Calculated properties

MnP-type VS (sheared by +0.75% between the [001] and [100] axes) was studied in r²SCAN (remark: without LO-TO splitting), where its top zone-centre optical mode equals 408 1/cm.
Within MACE-MPA-0 (machine-learned potential), AgCdAsO4 (space group I-4) (remark: without LO-TO splitting) is found to have a top zone-centre optical mode of 768 1/cm.
Within GGA-PBEsol, NiAl4Si (space group P4/mmm) (with the lattice vectors of PtAl4Si) (remark: doubtful; without LO-TO splitting) is found to have a top zone-centre optical mode of 346 1/cm.
Within GGA-PBEsol, L12 MnNi3 (uniaxial [001] strain of +2%, laterally clamped) (remark: without LO-TO splitting) is found to have a top zone-centre optical mode of 291 1/cm.
Sr2RhGaN (space group P4/mmm) was studied in SevenNet-l3i5 (machine-learned potential) (remark: without LO-TO splitting), where its top zone-centre optical mode equals 751 1/cm.
TiPtCu (space group P4/nmm) was studied in HSE (remark: without LO-TO splitting), where its top zone-centre optical mode equals 285 1/cm.
TiRhCuSn (space group F-43m) was studied in GGA-PBEsol (remark: without LO-TO splitting), where its top zone-centre optical mode equals 208 1/cm.
Ta2Ni2Sn (space group Cmmm) was studied in r²SCAN (remark: without LO-TO splitting), where its top zone-centre optical mode equals 301 1/cm.
Within GGA-PBEsol, NaBa4CuC2O10 (space group I-42m) (remark: without LO-TO splitting) is found to have a top zone-centre optical mode of 1432 1/cm.
Within GGA-PBEsol, Ag2CuAl3 (space group Cmmm) (remark: without LO-TO splitting) is found to have a top zone-centre optical mode of 301 1/cm.
BaMg2Cu2 (space group I4/mmm) was studied in GGA-PBEsol (remark: without LO-TO splitting), where its top zone-centre optical mode equals 249 1/cm.
AlBN2 (space group P-4m2) ((001) biaxial strain, ε = +1%) was studied in GGA-PBEsol (remark: without LO-TO splitting), where its top zone-centre optical mode equals 1047 1/cm.